DFT results

formula	space group	case	theory	remark	result
La5InAl4	P4/mmm	Pb substituting for Al (site 2 of 2), 1 in 16	HSE	-	near-Fermi-level density of states (DOS, window half-width ≈ 0.4 eV) 0.339 states/eV per atom
Ta<sub>4</sub>Al<sub>2</sub>CN	P-3m1	(11-20) surface plane, 7.5 Å thick	DFT-LDA	doubtful: it includes the strain energy of another functional's geometry	γ<sub>surf</sub> 3.0 J/m^2
Zr3Fe	P4/mmm	-	DFT-LDA	-	near-Fermi-level density of states (DOS, window half-width ≈ 0.2 eV) 1.113 states/eV per atom; mean magnitude of the group velocity on the Fermi surface 3.197 10⁵ m/s; degree of spin polarisation around E<sub>F</sub> -0.53 %; largest atomic spin magnetic moment 0.872 Bohr magnetons
Sc4CdZnO8	F-43m	neutral Sc vacancy, 28-atom cell	AM05+U	-	net spin magnetisation per cell 3.002 Bohr magnetons; largest atomic spin magnetic moment 0.442 Bohr magnetons
InAl<sub>3</sub>P<sub>3</sub>As	Cm	(010) surface plane, 6.0 Å thick	HSE	-	γ<sub>surf</sub> 0.9 J/m^2
InGa7P7As	Cm	neutral P-on-Ga antisite (site 3 of 4), 32-atom cell	HSE03	-	calculated largest energy gap near the Fermi level 0.893 eV; calculated highest occupied to lowest unoccupied eigenvalue gap 0.600 eV
YHfP<sub>2</sub>	R-3m	-	PET-MAD-S 1.6 (machine-learned potential)	without LO-TO splitting	maximum zone-center phonon frequency (no LO-TO splitting) 338 cm^-1
Zn<sub>2</sub>GeO<sub>4</sub>	R-3	-	r²SCAN	-	CBM effective mass 0.30 m0